Computed values

PBE predicts that tetragonal Na$_5$HoTe$_4$ (I4$_1$/amd, #141) has a mean atomic volume of 37.2 Å3/atom.
PBE gives orthorhombic HfFe$_2$Si$_2$ (Pbcm, #57) (no spin) a heat of formation of -0.64 eV atom⁻¹.
r2SCAN predicts that tetragonal CaBeF$_4$ (I4$_1$/a, #88) has a bulk elastic modulus of 95 GPa.
r2SCAN+U predicts that rhombohedral Ba$_3$Fe$_4$MoO$_{12}$ (R3, #146) has a heat of formation of -2.27 eV atom⁻¹.
r2SCAN predicts that monoclinic IrBC$_3$N$_3$ (C2/m, #12) (no spin) has a mean atomic volume of 13.4 Å3/atom.
r2SCAN+rVV10 gives Cs2SnSe3 (C2/m) a theoretical E$_g$ of 2.23 eV.
r2SCANh predicts that HfTiCoH4 (R3m) has a net spin moment of 0.43 μB per atom.
r2SCAN gives tetragonal Rb$_2$CaCuF$_6$ (P4/mmm, #123) (remark: the magnetic order is undecided) a largest atom-resolved magnetic moment of 0.80 μB, a magnetic polarization J of 0.00 T and an energy by which FM order is favored over the best competing order of 0.0 meV per magnetic atom.